{"formula": "rhombohedral Mg2ZrCu9", "sg": "R-3m, rhombohedral", "xc": "r²SCAN", "electric field gradient (EFG) Vzz at magnesium nuclei [×10²¹ V/m²]": -0.03, "electric field gradient (EFG) Vzz at zirconium nuclei [×10²¹ V/m²]": 7.02, "Zr quadrupolar asymmetry parameter ηQ": 0.00, "magnitude of e²qQ/h at the Zr site [MHz]": 29.9, "highest pure quadrupole resonance frequency of zirconium [MHz]": 8.96}